crystal & system & theory & remark & infrared intensity per cell for polarization perpendicular to the surface [km/mol] \\
\hline
amorphous Si3N4 with 4.3 NH2 and 4.3 NH per nm² & band of the symmetric N-H stretch of NH2 bonded to Si (2 modes per cell) at the reacting site before the step N-H* + SiMe3(NMe2) → N-SiMe3* + HNMe2, 1.2 nm² cell & r2SCAN+rVV10 & not checked against measurements; one small patch, and a learned potential made the glass & 5.0 \\